Computed values

Sr2Ag3AlGe4 (P-4m2) by r2SCAN -> average Sr Bader charge 1.41 e, average Ag Bader charge -0.45 e, average Al Bader charge 1.45 e, average Ge Bader charge -0.73 e
Mn3Al4 (C2/m) by r2SCAN -> average volume per atom 14 Å3/atom
orthorhombic ZrGeTeSe₃ (Cmc2₁) by r²SCAN+rVV10 shifted to the HSE06 gap -> real part of the refractive index for E ∥ a at 589 nm 3.87, b-axis refractive index at 589 nm 3.24, c-axis refractive index at 589 nm 3.62
orthorhombic ScFe₂CP (Cmcm) by r2SCAN -> average volume per atom 12 Å3/atom
rhombohedral Pa₂O₄Se (R3̄m) by r2SCAN -> energy separation ΔE to the next valence band 0.00 eV
La2TiIr3Ge4 (P-4m2) by r2SCAN -> per-atom electron population of the occupied Ir(5d) states 8.1, Ir 5d-band center vs. E_F (occupied states) -2.83 eV, per-atom electron population of the occupied Ge(4s) states 1.4, Ge 4s-band center vs. E_F (occupied states) -9.13 eV, per-atom electron population of the occupied Ge(4p) states 2.9, Ge 4p-band center vs. E_F (occupied states) -3.46 eV
trigonal Bi₃PoCl₇ (P3m1) by r²SCAN+rVV10 -> electron density-of-states effective mass 0.68 m0, effective conduction band density of states (300 K) 1.4e+19 cm⁻³, CB1–CB2 separation 0.41 eV, effective mass (holes) 3.6 m0, DOS effective mass m*_DOS (holes) 5.3 m0, hole effective density of states (Nv) at 300 K 3.1e+20 cm⁻³
tetragonal MoNi₄Pd₃ (I4/mmm) by r2SCAN -> electronic DOS at the Fermi energy 0.75 per eV per atom
RbCe2CuS4 (Cmcm) by r²SCAN+rVV10 -> electron density-of-states effective mass 1.1 m0, effective conduction band density of states (300 K) 3e+19 cm⁻³, gap to the next-higher conduction band in the same spin channel 0.00 eV, DOS effective mass m*_DOS (holes) 29 m0, hole effective density of states (Nv) at 300 K 3.9e+21 cm⁻³, energy separation to the next valence band of the same spin 0.00 eV
tetragonal LaMg₄Pd₂ (P4₂/mnm) by r2SCAN -> absolute value of the nuclear quadrupole coupling constant of magnesium 6.57 MHz, maximum magnesium nuclear quadrupole resonance (NQR) frequency 1.92 MHz, V_zz(Pd) 9.32 ×10²¹ V/m², η_Q(Pd) 0.39, absolute value of the nuclear quadrupole coupling constant of palladium 149 MHz, maximum palladium nuclear quadrupole resonance (NQR) frequency 43.4 MHz
MgGaCrS4 (Imma) by r2SCAN -> 44 component of the elastic stiffness tensor in Voigt notation 51.4 GPa, 55 component of the elastic stiffness tensor in Voigt notation 53.3 GPa, 66 component of the elastic stiffness tensor in Voigt notation 19.0 GPa
cubic ScTaAl₄ (F4̄3m) by r2SCAN -> Sc 3d contribution to N(E_F) in states per eV per Sc atom 0.12, Ta 5d contribution to N(E_F) in states per eV per Ta atom 0.37, Al 3p contribution to N(E_F) in states per eV per Al atom 0.012
C7H5CuN6S (P21/c) by HSE06 -> calculated energy band gap 1.7 eV
monoclinic strontium magnesium tungstate (P2₁/c) by r2SCAN -> formation enthalpy -3.0 eV per atom
rhombohedral CaAu₈Bi₃ (R3m) by r2SCAN -> optical absorption per unit volume of a small spherical particle in water between 400 and 700 nm 12 μm²/μm³, optical absorption per unit volume of a small spherical particle in water between 700 and 1350 nm 3.5 μm²/μm³
La2Ni2Zn15 (R-3m) by r2SCAN -> average La Bader charge 1.41 e, average Ni Bader charge -0.30 e, average Zn Bader charge -0.15 e
tetragonal ScTiCu₄ZnAl (P4/mmm) by r2SCAN -> reflectance dip wavelength 490 nm, reflectance at the dip minimum 36 %
orthorhombic EuPdGa₃ (Cmcm) by r2SCAN -> first-neighbor distance r(Pd–Ga) 2.48 Å, first-neighbor distance r(Eu–Ga) 3.13 Å
tetragonal LiAlGeS₄ (I4̄) by r2SCAN -> average Li Bader charge 0.89 e, average Al Bader charge 2.34 e, average Ge Bader charge 1.45 e, average S Bader charge -1.17 e
Cs2PdSb2 (Cmcm) by r²SCAN with spin–orbit coupling -> energy separation of the spin-split valence bands 0.00 meV, valence-band spin-splitting coefficient α 0.00 eV Å, energy separation of the spin-split conduction bands 0.00 meV, spin-splitting parameter α of the conduction band 0.00 eV Å
Ba2InGa4Al3 (P-4m2) by r2SCAN -> first-neighbor distance r(Ga–Al) 2.62 Å, first-neighbor distance r(In–Ga) 2.78 Å, first-neighbor distance r(Ba–Ga) 3.51 Å
NaMgIn2Cl5 (Cmc21) by r²SCAN+rVV10 -> average QTAIM atomic volume of Na 9.6 Å^3, average QTAIM atomic volume of Mg 5.6 Å^3, average QTAIM atomic volume of In 31.3 Å^3, average QTAIM atomic volume of Cl 31.8 Å^3
C14H16F3NO2 (P-1) by r²SCAN+rVV10 -> per-atom electron population of the occupied C(2p) states 2.7, centre of gravity of the occupied C 2p states with respect to the top of the valence band -4.58 eV, per-atom electron population of the occupied H(1s) states 0.7, centre of gravity of the occupied H 1s states with respect to the top of the valence band -5.27 eV, per-atom electron population of the occupied O(2p) states 4.7, centre of gravity of the occupied O 2p states with respect to the top of the valence band -2.65 eV
monoclinic Zr₄In₅Ga₂ (P2/m) by r2SCAN -> real part of the dielectric function at 633 nm 6.3, imaginary part of the relative permittivity at 633 nm 24